Task: estimate the DFT-r2SCAN result for Na3Pd (Fm-3m).
Answer: W_adh with a sapphire (0001) substrate from r²SCAN 1.84 J m⁻²

Task: estimate the DFT-r2SCAN result for aluminum (Al).
Answer: W_adh with a sapphire (0001) substrate from r²SCAN 0.66 J m⁻²

Q: What does DFT-r2SCAN give for copper germanium telluride (Cu2GeTe3) (Imm2)?
A: The W_adh with a sapphire (0001) substrate from r²SCAN is 0.30 J m⁻² and the r2SCAN ratio of work of adhesion on sapphire(0001) to work of cohesion is 0.45.

Task: estimate the DFT-r2SCAN result for WC-type zirconium monotelluride (partner: sapphire(0001), face: (1 0 0)).
Answer: W_adh with a sapphire (0001) substrate from r²SCAN 1.73 J m⁻² and r2SCAN ratio of work of adhesion on sapphire(0001) to work of cohesion 0.67

Q: What does DFT-r2SCAN give for sodium (Na) (Im-3m)?
A: The W_adh with a sapphire (0001) substrate from r²SCAN is 1.03 J m⁻², the γ_int with α-Al₂O₃(0001) (r2SCAN) is 1.09 J m⁻² and the r2SCAN ratio of work of adhesion on sapphire(0001) to work of cohesion is 2.20.

Task: estimate the DFT-r2SCAN result for Li2ThPt2 (R-3m).
Answer: W_adh with a sapphire (0001) substrate from r²SCAN 1.72 J m⁻², γ_int with α-Al₂O₃(0001) (r2SCAN) 0.97 J m⁻² and r2SCAN ratio of work of adhesion on sapphire(0001) to work of cohesion 1.07

Q: What does DFT-r2SCAN give for L12 scandium trialuminide?
A: The W_adh with a sapphire (0001) substrate from r²SCAN is 0.83 J m⁻².

Q: What does DFT-r2SCAN give for LiPd2Pt (Cmmm)?
A: The W_adh with a sapphire (0001) substrate from r²SCAN is 1.27 J m⁻² and the r2SCAN ratio of work of adhesion on sapphire(0001) to work of cohesion is 0.41.

Task: estimate the DFT-r2SCAN result for HfTiC2 (R-3m).
Answer: W_adh with a sapphire (0001) substrate from r²SCAN 0.79 J m⁻², γ_int with α-Al₂O₃(0001) (r2SCAN) 2.88 J m⁻² and r2SCAN ratio of work of adhesion on sapphire(0001) to work of cohesion 0.22